Calculated properties

We ran PBEsol on the (100) ordered Ni2Ge0.5Si0.5 surface [Pmn21] (5.6 Å thick film) and found that its avg. NN distance rNN is 2.314 Å, its separation of the film's two opposite outermost atomic planes is 4.128 Å and its minimum interatomic distance is 2.244 Å.

We ran MACE-MPA-0 (machine-learned potential) on a neutral phosphorus vacancy defect (Vac(P)) (site 3 of 3) in ordered NbAs0.25P0.75 [Pmm2] (vs. pure elements, 32 atoms/cell) and found that its formation enthalpy is 3.53 eV.

When A15 niobium-tin is calculated with PW91 (remark: doubtful), the electronic density of states near the Fermi level (within about 0.4 eV) is 1.116 states/eV per atom.

When a neutral arsenic vacancy defect (Vac(As)) (site 2 of 3) in Al3PAs2 [C222] (24 atoms per supercell) is calculated with revPBE+D3 (remark: doubtful), the M_tot per cell is 0.259 μB and the largest atomic spin magnetic moment is 0.058 μB.

We ran PET-MAD-S 1.6 (machine-learned potential) on Ta2NbGe6 [C222] and found that its volume per atom is 16.0 Å³ per atom.

When SnGeSi10 [Pm] is calculated with optB88-vdW (remark: doubtful: it includes the strain energy of another functional's geometry), the enthalpy of formation is 0.07 eV per atom.

When the (11-20) surface of RhCo [R-3m] (3.9 Å film) is calculated with PBEsol, the specific surface energy is 2.66 J/m².

We ran r²SCAN on the (10-10) Zr2TaC3 surface [P-3m1] (8.4 Å thick film) and found that its specific surface energy is 3.48 J/m².

When a nitrogen atom occupying a sulfur lattice site (N(S)) (site 3 of 3) in ordered SnS1.5Se0.5 [Imm2] (sublattice concentration 1/12) is calculated with r²SCAN (remark: doubtful), the largest atomic spin magnetic moment is 0.603 μB.

We ran r²SCAN on the (110) B2 YIr surface (19.1 Å thick film) and found that its work function Φ is 3.80 eV.

When a neutral aluminum vacancy defect (Vac(Al)) in Y2AlSi2 [C2/m] (+1.5% biaxial strain in the (001) plane, 35-atom supercell) is calculated with PBEsol, the electronic density of states near the Fermi level (within about 0.4 eV) is 0.513 states/eV per atom.

When a phosphorus atom occupying a silicon lattice site (P(Si)) (site 3 of 3) in ordered Ge0.25Si0.75 [P-6m2] (1.85% P substitution) is calculated with LAK, the calculated largest gap near EF is 0.821 eV and the calculated HOMO-LUMO gap is 0.000 eV.